Computed values

## Sc4TiAs5 (I4/m)
SCAN+rVV10 results
electronic density of states near the Fermi level (within about 0.2 eV): 0.301 states/eV per atom

## VIr5 (Cmmm), (100) slab, 3.8 Å thick
r²SCAN results
calculated band gap: 0.00 eV

## Ge (P-3m1), Ta substituting for Ge, 1 in 36
GGA-PBEsol results
remark: doubtful
total spin moment per cell: 0.388 μB
highest spin moment of any atom: 0.214 μB

## ScGaAl4N6 (P3m1)
GGA-PBEsol results
calculated largest E_g near the Fermi energy: 2.769 eV
calculated energy of the lowest unoccupied state relative to the highest occupied state: 2.769 eV